Computed values

Compound, Space group, Case, Theory, Remark, Result
hafnon (HfO4Si), -, Cd-on-Hf substitution, DD-RSH-CAM, a charge may not be stable, "zero-phonon line (ZPL) for electron capture at q = -1 6.73 eV; structural relaxation energy after a defect of charge -1 captures an electron 1.46 eV; average phonon energy for electron capture in charge state -1 76 meV; S (Huang–Rhys, lower bound) for e⁻ capture at q = -1 19.3; classical energy barrier to non-radiative electron capture by the defect in charge state -1 4.74 eV; vertical emission energy for radiative electron capture by the -1 state 5.27 eV"
Dy2O3, Ia-3, "Ni on Dy's site, on the 8a site with 6 O neighbours at a mean 2.28 Å", DD-RSH-CAM, this method missed its lab check on levels, "zero-phonon line (ZPL) for electron capture at q = 0 4.62 eV; structural relaxation energy after a defect of charge 0 captures an electron 1.26 eV; average phonon energy for electron capture in charge state 0 65 meV; S (Huang–Rhys, lower bound) for e⁻ capture at q = 0 19.5; classical energy barrier to non-radiative electron capture by the defect in charge state 0 2.23 eV; vertical emission energy for radiative electron capture by the 0 state 3.35 eV"
normal spinel Al2MgO4, -, Pt-on-Mg substitution, r2SCAN with HSE06 band edges, -, "zero-phonon line (ZPL) for electron capture at q = +1 4.07 eV; structural relaxation energy after a defect of charge +1 captures an electron 1.03 eV; average phonon energy for electron capture in charge state +1 86 meV; S (Huang–Rhys, lower bound) for e⁻ capture at q = +1 12.0; classical energy barrier to non-radiative electron capture by the defect in charge state +1 2.24 eV; photoluminescence linewidth at 300 K for recombination of a conduction-band electron with the defect in charge state +1 0.73 eV"
CN4Si2, No. 41, interstitial Co, r2SCAN with HSE06 band edges, a lower state may be missing, "zero-phonon line for hole capture in charge state 0 3.09 eV; reorganisation energy λ for hole capture by a centre of charge 0 2.05 eV; spectral width of the emission at T = 300 K (h⁺ capture, initial q = 0) 0.91 eV"